At the RPBE level, ordered PdNiGe<sub>0.75</sub>Si<sub>1.25</sub> [Pm] (keeping the Co<sub>4</sub>Ni<sub>4</sub>Ge<sub>3</sub>Si<sub>5</sub> lattice) shows a density of electronic states g(E) within roughly 0.4 eV on either side of the Fermi level of 0.267 states/eV per atom.
According to DFT (LDA), ZrMoO5 [Pm] (+2% biaxial strain in the (010) plane) has a calculated minimum direct band gap of 1.430 eV.